Computed values

1. free-standing (011) slab of polar orthorhombic (Pca21) ZrO₂ with 12 cation layers, polar axis c, with 3 H2O taken up on each face and 1 × (H⁺ taken off on the positive face and H⁺ added on the negative face) per 38 Å² cell: one-shot HSE06 on r2SCAN+rVV10 orbitals and geometries (remark: not checked against measurements; sensitive to the arrangement of H; the k-mesh can miss a band edge) ionization potential of the positively poled surface 7.26 eV, ionisation potential at the negatively polarised face 6.76 eV, EA (positive polar face) 1.73 eV, depth of the conduction band minimum below the vacuum level of the negative polar face 1.23 eV, calculated E_gap (counting any surface states) 5.53 eV
2. free-standing (001) slab of polar orthorhombic (Pca21) HfO₂ with 6 cation layers, polar axis c, with 1 × (O replaced by 2 Cl) on each face per 26 Å² cell, faces named by its polarization as cut: r2SCAN+rVV10 (remark: not checked against measurements; the film left that phase as it relaxed, and what it became depends on the search; the k-mesh can miss a band edge) ionization potential of the positively poled surface 7.89 eV, ionisation potential at the negatively polarised face 8.00 eV, EA (positive polar face) 3.87 eV, depth of the conduction band minimum below the vacuum level of the negative polar face 3.97 eV, calculated E_gap (counting any surface states) 4.03 eV
3. a free-standing (010) film of 6 cation layers cut from polar orthorhombic (Pca21) Hf0.5Zr0.5O2, polar axis c, Hf and Zr in alternate planes, with 1 HF taken up on each face per 27 Å² cell: one-shot HSE06 on r2SCAN+rVV10 orbitals and geometries (remark: not checked against measurements; sensitive to the arrangement of H; the k-mesh can miss a band edge) ionisation potential averaged over the two faces 9.00 eV, average electron affinity (EA) of the top and bottom surfaces 3.27 eV, calculated E_gap (counting any surface states) 5.73 eV